B3LYP-D4/C-PCM with no outer waters predicts that CuF(H2O)5⁺ (aq) (spin-1/2 octahedral complex) has a r(O–H) for the most positive H of 0.972 Å, a ZPE of 321.4 kJ mol⁻¹ and a Cu coordination number of 6. B3LYP-D4/C-PCM with no outer waters predicts that InF3(OH)(H2O)2⁻ (aq) (singlet octahedral complex) has a r(O–H) for the most positive H of 0.972 Å, a ZPE of 169.2 kJ mol⁻¹ and an In coordination number of 6. B3LYP-D4/C-PCM with no outer waters gives aqueous [Hf(C6H5O2)(OH)(H2O)5]²⁺ (dodecahedral, singlet, ligand bound by 1 phenolic O and 1 phenolic OH, protonated at coordinated phenolic O; ligand, in any protonation state: catecholate) a r(O–H) for the most positive H of 0.972 Å, a ZPE of 619.3 kJ mol⁻¹ and a Hf coordination number of 8. B3LYP-D4/C-PCM with no outer waters predicts that aqueous [Cu(C7H5O2)(H2O)2] (T-shaped, singlet, ligand bound by 1 carboxyl O; ligand, in any protonation state: benzoate) has a r(O–H) for the most positive H of 0.972 Å, a ZPE of 401.0 kJ mol⁻¹ and a Cu coordination number of 3.